Within DFT (r2SCAN), BeGeAsP [Cc, monoclinic] is found to have a Kurtz–Perry effective second-harmonic generation coefficient dKP of 34.1 pm/V, a largest second-harmonic generation d coefficient for all-parallel polarisations of 58.3 pm/V and a Miller's delta of 0.042 pm/V.